Simulation summary

tetragonal Sc$_{3}$Rh$_{2}$Zn (#123)
functional: HSE06 hybrid DFT
ΔE$_{f}$: -1.0 eV per atom

RhIrNi2Al4 (Pmm2)
functional: r2SCAN meta-GGA
ΔE$_{f}$: -0.9 eV per atom

Zr2AuC (P63/mmc)
functional: DFT-LDA
ΔE$_{f}$: -0.7 eV per atom

LaNiGe (P-6m2)
functional: RPA@r2SCAN
ΔE$_{f}$: -0.7 eV per atom

trigonal CaSn$_{2}$S$_{3}$ (#164)
functional: DFT-LDA
ΔE$_{f}$: -1.1 eV per atom

In2AlGaB2Sb6 (P1)
functional: SCAN+rVV10
remark: doubtful: it includes the strain energy of another functional's geometry
ΔE$_{f}$: 0.1 eV per atom

tetragonal TiNbRu$_{6}$ (#123)
functional: r2SCAN meta-GGA
ΔE$_{f}$: -0.2 eV per atom

tetragonal Mg$_{2}$AgInSe$_{4}$ (#121)
functional: MS-B86bl
ΔE$_{f}$: -0.8 eV per atom

rhombohedral CrPb$_{3}$SeTe$_{3}$ (#160)
functional: SevenNet-l3i5 (machine-learned potential)
ΔE$_{f}$: -0.3 eV per atom

ScCdAg2 (P4mm)
functional: HSE06 hybrid DFT
ΔE$_{f}$: -0.2 eV per atom

monoclinic Sr$_{2}$Ca$_{4}$TeS$_{5}$ (#5)
functional: r2SCAN meta-GGA
ΔE$_{f}$: -2.3 eV per atom

tetragonal Hg$_{5}$Zn$_{2}$Te$_{7}$ (#119)
functional: AM05
remark: doubtful: it includes the strain energy of another functional's geometry
ΔE$_{f}$: -0.2 eV per atom

cubic TiCu$_{2}$Al (#216)
functional: WC
ΔE$_{f}$: -0.2 eV per atom

orthorhombic Sr$_{2}$MgGa$_{7}$ (#21)
functional: DFT (PBEsol)
ΔE$_{f}$: -0.4 eV per atom

SrAs2SeS3 (P1)
functional: DFT (PBEsol)
remark: doubtful: it relaxed to a cell whose proportions differ from the given one's by over 8%
ΔE$_{f}$: -0.7 eV per atom

monoclinic PbTiO$_{3}$ (lead titanate) (#11)
functional: DFT-LDA
remark: doubtful: it includes the strain energy of another functional's geometry
ΔE$_{f}$: -2.6 eV per atom
measured: PbTiO3 (P4mm): formation enthalpy -1195 kJ/mol, or -2.4765 eV/atom (298 K)

rhombohedral Ag$_{2}$GeCdCl$_{6}$ (#146)
functional: SCAN
remark: doubtful: it includes the strain energy of another functional's geometry
ΔE$_{f}$: -0.9 eV per atom

S2 Se2 V1 W1 (Cm)
functional: r2SCAN+rVV10
ΔE$_{f}$: -0.9 eV per atom

tetragonal AlTaO$_{4}$ (aluminum tantalate) (#88)
functional: DFT (PBEsol)
ΔE$_{f}$: -3.0 eV per atom

BaAg2SiS4 (I222)
functional: DFT (PBEsol)
ΔE$_{f}$: -0.9 eV per atom

rhombohedral Cd$_{2}$Zn$_{2}$SSe$_{3}$ (#160)
functional: r2SCAN+D3(BJ)+SOC
ΔE$_{f}$: -0.8 eV per atom

orthorhombic Hf$_{2}$TaSi$_{6}$ (#21)
functional: HSE06 hybrid DFT
remark: doubtful: it includes the strain energy of another functional's geometry
ΔE$_{f}$: -0.5 eV per atom

monoclinic YSc$_{2}$In$_{3}$Te$_{6}$ (#12)
functional: DFT-LDA
remark: doubtful: it includes the strain energy of another functional's geometry
ΔE$_{f}$: -0.8 eV per atom

tetragonal BaZnIn$_{3}$ (#107)
functional: DFT-LDA
ΔE$_{f}$: -0.4 eV per atom

AlB3Sb3As (Pm)
functional: DFT (PBEsol)
ΔE$_{f}$: 0.3 eV per atom

SnPb3S3Se (R3m)
functional: LAK
remark: doubtful: it includes the strain energy of another functional's geometry
ΔE$_{f}$: -0.6 eV per atom

cubic CdSc$_{3}$O (#221)
functional: DFT (PBEsol)
ΔE$_{f}$: -1.5 eV per atom

tetragonal MgCdS$_{2}$ (#122)
functional: TPSS
remark: doubtful: it includes the strain energy of another functional's geometry
ΔE$_{f}$: -1.1 eV per atom

tetragonal TiNiPt$_{5}$ (#123)
functional: HSE06 hybrid DFT
ΔE$_{f}$: -0.5 eV per atom

cubic NiSb$_{2}$ (nickel diantimonide) (#225)
functional: SevenNet-l3i5 (machine-learned potential)
ΔE$_{f}$: -0.1 eV per atom
measured: NiSb2 (ε, Pnnm): formation enthalpy -74.1 kJ/mol

cubic GaAg$_{3}$ (#221)
functional: DFT (PBEsol)
ΔE$_{f}$: 0.0 eV per atom

CsCl-type cobalt monosilicide
functional: r2SCAN meta-GGA
ΔE$_{f}$: -0.3 eV per atom
measured: CoSi (cubic, P213): formation enthalpy -100.5 kJ/mol, or -0.5208 eV/atom